In experiments on NiFeVO4 (spinel, Fd-3m), the saturation moment per atom is 0.1 μB. Calculations on NiFeVO4 [Imma] with DFT-r2SCAN yield a net magnetic moment μ of 0.1 μB/atom. Calculations on Cs4SbCl [P4/mmm, tetragonal] with r2SCAN+rVV10 yield a net magnetic moment μ of 0.0 μB/atom.